Computed values

[DD-PBE0 on HSE06 geometries] alpha-Al₂O₃, N at an interstitial site (Nᵢ), charge +2, spin 1/2, about C1 symmetry, nucleus: Al with 6 O at 1.84 to 2.03 Å, 2.6 Å from the atom with the most spin (remark: a lower, rearranged state exists): quadrupole coupling eQVzz/h of ²⁷Al = 5.03 MHz, net spin on the atom (in its Voronoi cell) = 0.005 electrons